First-principles data

We ran HSE06 (partly with r2SCAN force constants) + T-matrix and Boltzmann transport on Cu on Mg's site in MgO [Fm-3m] (charge -1, no free-carrier scattering) (remark: the same calculation in r2SCAN missed its lab check on dopants that give free carriers; the defect's scattering is probably a little low) and found that its defect density threshold for 10% suppression of κph at T = 300 K is 4.1e+19 per cm³ and its defect density threshold for 50% suppression of κph at T = 300 K is 6.4e+20 per cm³.

We ran HSE06 (partly with r2SCAN force constants) + T-matrix and Boltzmann transport on H_C in 4H-SiC [No. 186] (4H polytype, quasi-cubic (k) C site, charge +1, H relaxed off the site, no free-carrier scattering, averaged over directions) (remark: the same calculation in r2SCAN missed its lab check on dopants that give free carriers; the defect's scattering is probably a little low; from a small supercell, whose images affect the defect strongly; rough, as an atom is too loosely held to be harmonic) and found that its defect density threshold for 10% suppression of κph at T = 300 K is 1.2e+18 per cm³ and its defect density threshold for 50% suppression of κph at T = 300 K is 2.2e+19 per cm³.

When V on Al's site in wurtzite AlN [P63mc] (charge +2, no free-carrier scattering, averaged over directions) is calculated with HSE06 (partly with r2SCAN force constants) + T-matrix and Boltzmann transport (remark: the same calculation in r2SCAN missed its lab check on dopants that give free carriers; the defect's scattering is probably a little low), the defect density threshold for 10% suppression of κph at T = 300 K is 1.4e+19 per cm³ and the defect density threshold for 50% suppression of κph at T = 300 K is 2e+20 per cm³.

We ran r2SCAN + T-matrix and Boltzmann transport on B_As in cubic GaAs (charge -2, no free-carrier scattering) (remark: this method missed its lab check on dopants that give free carriers; the defect's scattering is probably a little low) and found that its defect density threshold for 10% suppression of κph at T = 300 K is 2.4e+19 per cm³ and its defect density threshold for 50% suppression of κph at T = 300 K is 4.5e+20 per cm³.